First-principles data

* tellurium(VI) oxide(1 0 0) surface in Fddd, #70: r²SCAN E_surf 0.6 J m⁻²
* As4 Cr1 V3 Zr4(1 1 1) surface in Pmmm, #47: r²SCAN E_surf 1.5 J m⁻²
* Co1 Fe7 Hf4(10-11) surface in P-62m, #189: r²SCAN E_surf 2.7 J m⁻²
* Cr1 Mn1 Ti2(3 3 1) surface in Fm-3m, #225: r²SCAN E_surf 2.2 J m⁻²
* Co1 Si2 Sm1(1 0 0) surface in Cmcm, #63, NSP calculation: r²SCAN E_surf 1.7 J m⁻²
* SrCdI4 in Cmcm, (111) surface: r²SCAN E_surf 0.1 J m⁻²
* As3 Cd2 Hg2 Rb1(0 1 1) surface in Pmmm, #47: r2SCAN+rVV10 E_surf 0.4 J m⁻²
* ordered Sr₀.₅Ca₀.₅AgBi(1 0 1) surface in P2₁/m, #11: r2SCAN+rVV10 E_surf 0.7 J m⁻²
* ordered Sn₀.₈Ge₀.₂(1 0 7) surface in Imma, #74: r²SCAN E_surf 0.7 J m⁻²
* AGS(11-21) surface in P6₃/mmc, #194: r²SCAN (remark: perhaps lowered by a distortion) E_surf 0.3 J m⁻²
* H7 Hf1 Y2(0001) surface in P-3m1, #164: r²SCAN E_surf 0.7 J m⁻²
* Mo2O3 in R-3c, (11-23) surface: r²SCAN E_surf 2.2 J m⁻²
* KMn2AsTe in I4mm, (103) surface: r2SCAN+rVV10 E_surf 0.6 J m⁻²
* hexagonal epsilon-niobium mononitride(10-11) surface: r²SCAN E_surf 1.5 J m⁻²
* Co2 Ga3 Ni1(10-13) surface in P-3m1, #164: r²SCAN E_surf 1.6 J m⁻²
* LiHfNiAl in F-43m, (210) surface, no spin: r²SCAN E_surf 2.0 J m⁻²
* metaboric acid(11-20) surface in P3₂, #145: r2SCAN+rVV10 E_surf 0.4 J m⁻²
* Fe6 O12 U1(0001) surface in R-3, #148: r²SCAN E_surf 0.6 J m⁻²
* Cu3 Li7 Na4 Sn1 Te9(6 0 1) surface in C222₁, #20: r²SCAN (remark: may be polar) E_surf 0.3 J m⁻²
* ordered K₀.₂₅Na₀.₅Li₀.₂₅Ge₀.₅Si₀.₅(0 1 0) surface in Pnma, #62: r²SCAN E_surf 0.4 J m⁻²
* Al2 B4 Mn4 O12 Pt1(1 1 0) surface in I-42m, #121: r2SCAN+U E_surf 1.1 J m⁻²
* Co3 Fe4 Ni1(2 1 1) surface in P4/mmm, #123: r²SCAN E_surf 2.7 J m⁻²
* VMo in Imma, (112) surface: r²SCAN E_surf 2.9 J m⁻²
* Ti2Mn2GaC3 in P63/mmc, (0001) surface: r²SCAN E_surf 1.8 J m⁻²
* Co8 Mn3 Si4 Ti1(2 2 1) surface in Pm-3m, #221: r²SCAN E_surf 2.7 J m⁻²
* Al1 Fe1 Mn2 Ti2(1 3 0) surface in Cmcm, #63: r²SCAN E_surf 2.0 J m⁻²
* HfMn3Co4 in Im-3m, (100) surface: r²SCAN E_surf 2.3 J m⁻²
* Cr1 Mo1 O3(0001) surface in P-3, #147: r2SCAN+U E_surf 1.7 J m⁻²
* Be19 N12 S1(10-11) surface in P6₃/mmc, #194: r²SCAN (remark: may be polar) E_surf 2.0 J m⁻²
* Hf1 S4 Sr1(1 1 1) surface in P2₁, #4: r2SCAN+rVV10 (remark: perhaps lowered by a distortion) E_surf 0.7 J m⁻²
* Mn2MoF7 in C2221, (111) surface: r2SCAN+U (remark: may be polar) E_surf 0.7 J m⁻²
* Co5 Si3(1 0 1) surface in I4/mcm, #140: r²SCAN E_surf 1.7 J m⁻²